Computed values

With PET-MAD-S 1.6 (machine-learned potential), we obtain for CuGaAsF [I2<sub>1</sub>2<sub>1</sub>2<sub>1</sub>] a ΔH<sub>f</sub> of -0.8 eV per atom.
Calculations on Sr2HfFeO6 [Fm-3m] (+1.6% biaxial strain in the (001) plane) with SevenNet-0 (machine-learned potential) yield an elastic strain energy of 0.688 meV per atom and an average in-plane normal stress (+ tensile, − compressive) of 1.777 GPa.